Calculated properties

Compound & Symmetry & Case & Functional & Result \\
\hline
LiPd₂Ti & I4/mmm & - & r2SCAN meta-GGA & width of the hyperbolic range of photon energy 0.00 eV; chroma C* 6; lightness L* 78; redness a* 0.00; yellowness b* 6; least plasma energy over polarisations 3.26 eV \\
TlY(TeO3)2 & P21/c & - & r2SCAN meta-GGA & net moment 0.00 μB/atom \\
H₇LaSr₂ & Immm & - & r2SCAN+rVV10 & hole mass in the heaviest direction 0.56 mₑ; holes' distance to the next band at their edge 1.54 eV; electrons' least distance to the next band, among the states near their edge 1.58 eV; holes' least distance to the next band, among the states near their edge 1.10 eV \\
Ga₃HNb₃V₂ & P6₃/mcm & - & r2SCAN meta-GGA & energy of formation -0.39 eV/atom \\
Au₉Sr₂ & Pmmm & wavelength: 633, thickness: 10 & PBEsol, from the optical spectrum & plasma energy of the free electrons 4.90 eV \\
ZnSnF6 & R-3 & - & r2SCAN, of the electrons alone, at long wavelengths & refractive index 1.501; birefringence 0.012 \\
NbH2 & P63mc & - & PBEsol, Reuss's bound at 300 K & Reuss bulk modulus at 300 K by PBEsol 160 GPa \\
Ge₂Li₂Pd & I4₁/amd & - & r2SCAN meta-GGA & density 5.57 g/cm³; energy above competing phases 26 meV/atom; cohesive energy 3.44 eV/atom; states at Fermi level 0.31 per eV per atom \\